Calculations on BiTe₂Tl [R3̄m] with HSE06 yield a computed band gap of 0.68 eV.
With HSE06, we obtain for LaAgOSe [P4/nmm] a computed band gap of 2.18 eV.
With HSE06, we obtain for Ag₂CdGeS₄ [Pna2₁] a computed band gap of 2.02 eV. Measurements on it find a band gap of 2.32 eV (orthorhombic, Pna2_1).
With r2SCAN, we obtain for BaCuTe₂ [P2₁/c] a computed band gap of 0.00 eV.
With an optimally tuned hybrid with spin-orbit coupling, we obtain for ordered Ge₀.₂₅Si₀.₇₅O₂ [Immm] a computed band gap of 7.61 eV.
Calculations on CaNa₂O₇P₂ [P1̄] with HSE06 yield a computed band gap of 6.92 eV.
With HSE06, we obtain for Cr₃LiO₈ [C2/m] a computed band gap of 3.29 eV.
With HSE06, we obtain for BaPbBr2F2 [P4mm] a computed band gap of 4.30 eV.